DFT results

Q: What does r²SCAN give for a selenium substitutional on oxygen in monoclinic hafnium oxide (O site with Hf coordination number 3 and average bond distance 2.08 Å, supercell moment 0 μB for charge +4, 1 μB for charge +3, metastable atomic arrangement for charge +4) (remark: it has rearranged away from the named sites; one charge is never the lowest (negative U); such values missed their lab check)?
A: The relaxation energy in charge state +4, from the equilibrium geometry of charge state +3 is 1.51 eV, the Huang–Rhys factor on the q = +4 potential energy surface, starting from the q = +3 structure is 32, the 1D effective phonon energy ħΩ, charge +4, +4/+3 CCD is 42 meV, the relaxation energy in charge state +3, from the equilibrium geometry of charge state +4 is 1.81 eV, the Huang–Rhys factor on the q = +3 potential energy surface, starting from the q = +4 structure is 70 and the 1D effective phonon energy ħΩ, charge +3, +4/+3 CCD is 23 meV.